Formula  Case  Theory  Remark  ²H quadrupolar coupling constant (C_Q) [MHz]  Asymmetry parameter η of the electric field gradient tensor
amorphous InGaZnO4 of low density (5.24 g/cm³)  H atom (of a hydroxyl; nearest O at 0.968 and 2.37 Å; its O has Zn at 1.99 Å (which has 4 O), In at 2.19 Å (4 O)) at interstitial H (charge -1; as a hydroxyl; nearest metals In at 2.6 Å, Zn at 2.6 Å, Ga at 3.0 Å, Ga at 3.0 Å and Ga at 3.1 Å)  HSE06 on r²SCAN geometries  such values missed their lab check, which had only other elements; a learned potential made the glass; metals trap two of the electrons, and in HSE06 such forms are almost never as stable as charge +1  0.296  0.02